| Crystal | Case | Functional | Remark | hop distance over the barrier [Å] | Largest net host-atom displacement for the hop across the barrier [Å] | Activation energy for that single hop out of the shallower well (coarser computational settings) [eV] | Single-hop migration barrier from the deeper site (coarser settings) [eV] |
|---|---|---|---|---|---|---|---|
| amorphous SiO2 | one H2 molecule, at one cell's bottleneck, in a ring of 9 Si and 9 O atoms, centred 2.6 Å from the nearest atom of the undisturbed glass, closest contact H to O 2.39 Å | r²SCAN+rVV10 | a learned potential made the glass; one of the path's saddles is unconfirmed, so the barrier may be too low | 3.9 | 0.0 | 0.06 | 0.11 |